DFT results

formula; space group; theory; remark; highest zone-center phonon frequency [cm-1]
tetragonal GaCd₂AuO₄; I4̄2m; MACE-MPA-0 (machine-learned potential); without LO-TO splitting; 591